First-principles data

compound  space group  case  experimental value  functional  remark  result
Sb2Ti2O7  Fd-3m  -  -  RPBE  -  hole effective mass (harmonic mean over directions) 1.526 m0
Li₂TaNbO₆  #146  pressure: 6 GPa  -  DFT-r2SCAN  -  hole effective mass (harmonic mean over directions) 2.259 m0
Au₂O₃ (gold(III) oxide)  #43  uniaxial strain ε = +2.4% along [001]  -  AM05  -  hole effective mass (harmonic mean over directions) 2.294 m0; strain energy 1.019 meV atom⁻¹; axial stress under uniaxial loading (tensile positive) 1.017 GPa
HgBr (mercurous bromide)  #139  uniaxial strain ε = -0.8% along [100]  -  optB88-vdW  doubtful  hole effective mass (harmonic mean over directions) 0.677 m0
SbTaCl₈  #65  pressure: 1 GPa  -  PBE+D3(BJ)  -  hole effective mass (harmonic mean over directions) 0.804 m0
HfSnS4  C2/c  -  -  DFT-r2SCAN  -  hole effective mass (harmonic mean over directions) 1.508 m0; relative energy vs. I4̄m2 ordering -16.48 meV atom⁻¹
InSc₃N₄  #187  [112̄0]–[0001] shear strain: +1.5%  -  r²SCAN+D3(BJ)  -  hole effective mass (harmonic mean over directions) 0.340 m0; strain energy 1.158 meV atom⁻¹; shear stress σs 1.818 GPa
SnSiC2  P63mc  -  -  PBE+D3  -  hole effective mass (harmonic mean over directions) 0.540 m0
24R-silicon carbide  -  -1.5% equibiaxial strain in (0001), other strain components zero  unstrained SiC (6H, P63mc): hole mass 1 m_e  GFN1-xTB (tight binding)  -  hole effective mass (harmonic mean over directions) 1.066 m0
Ga4TeSe3  P3m1  +1% uniaxial strain along [0001], other dimensions held  -  PBE+D3(BJ)  -  hole effective mass (harmonic mean over directions) 0.166 m0
anatase hafnium oxide  #141  under biaxial strain of +0.5% in the (001) plane  -  vdW-DF  doubtful  hole effective mass (harmonic mean over directions) 1.868 m0
MgSiAs2  Pna21  -  -  DFT-PBEsol  -  hole effective mass (harmonic mean over directions) 0.285 m0; Hill-averaged shear modulus GH 26.55 GPa; E_Hill 69.73 GPa; Poisson's ratio from the Hill-averaged bulk and shear moduli 0.313; isotropic aggregate VP 5.226 km/s
MgSiO₃ (magnesium metasilicate)  #12  -  -  DFT-PBEsol  doubtful  hole effective mass (harmonic mean over directions) 7.928 m0
GeSi5N8  I-4  -  -  DFT (LDA)  doubtful  hole effective mass (harmonic mean over directions) 1.276 m0
LiAg₃Cl₄  #12  under biaxial strain of +3% in the (001) plane  -  DFT-PBE  doubtful  hole effective mass (harmonic mean over directions) 0.999 m0
YAgSe₂  #19  -  -  mBJ  -  hole effective mass (harmonic mean over directions) 0.632 m0
GeSi₉  #160  -  -  DFT-PBE  -  hole effective mass (harmonic mean over directions) 0.207 m0
MoSSe  P-6m2  +3% biaxial strain in the (0001) plane  -  GLLB-SC  doubtful: the gap is so narrow that the bands may be inverted  hole effective mass (harmonic mean over directions) 0.682 m0
3R-molybdenum diselenide  -  under biaxial strain of +1.5% in the (0001) plane  MoSe2 (phase not stated): hole mass 0.67 m_e (monolayer, spin-resolved, lighter of two spin-split valence bands)  rev-vdW-DF2  -  hole effective mass (harmonic mean over directions) 0.854 m0; strain energy 5.797 meV atom⁻¹; mean in-plane stress σ∥ (positive = tensile) 2.886 GPa
NaLiSe  #216  under biaxial strain of -1.5% in the (001) plane  -  DFT-PBE  -  hole effective mass (harmonic mean over directions) 0.699 m0; strain energy 2.006 meV atom⁻¹; mean in-plane stress σ∥ (positive = tensile) -0.911 GPa
ZnO (zinc oxide)  #186  -  ZnO (hexagonal, P63mc): shear modulus 45 GPa (293 K, polycrystal average from single-crystal data); ZnO (wurtzite, P63mc): hole mass 0.59 m_e, Young's modulus 124 GPa (Voigt average from measured single-crystal stiffnesses)  DFT-PBE  -  hole effective mass (harmonic mean over directions) 0.378 m0; Hill-averaged shear modulus GH 41.28 GPa; E_Hill 111.9 GPa; elastic constant C11 188.4 GPa; elastic constant C12 111.1 GPa
Ti₂SiGeN₄O₂  #1  under biaxial strain of -0.5% in the (001) plane  -  DFT-PBE  -  hole effective mass (harmonic mean over directions) 1.849 m0
SiGeO₄  #14  under biaxial strain of +0.75% in the (001) plane  -  mBJ  -  hole effective mass (harmonic mean over directions) 1.536 m0
K2ZnH2Br2  P4/mmm  -  -  PBE+D3(BJ)  -  hole effective mass (harmonic mean over directions) 0.713 m0